DFT results

HISS run on interstitial O in amorphous In2O3, at a site where it rests at charge 0 as a peroxide ion, with O bonded to In at 2.12 Å, In at 2.20 Å, and O bonded to In at 2.17 Å, In at 2.21 Å (remark: a learned potential made the glass; not checked against measurements, and a related check on crystals missed; one site in one model) finished: trap depth Ec − Et (2-/0) = 0.63 eV, trap level Et − Ev (2-/0) = 2.37 eV
ωB97M-V/SMD//B3LYP-D4 run on second transition state in the aqueous oxidation of the Ge-Ge bond of GeH2F-GeH3 (a cluster model of germanium) by peracetic acid, 3 further explicit waters, etchant at 1 mol/L, multistep oxidation; at this point: Ge-O forms, Ge-Ge breaks, O-O breaks and 2 H transfers (remark: probably too high, as this functional overestimates saddles with a long O-O bond) finished: Wiberg bond order between the central Ge and the leaving Ge = 0.67, q_IAO(central Ge) = 0.86 e, IAO atomic charge on the departing Ge atom = 0.30 e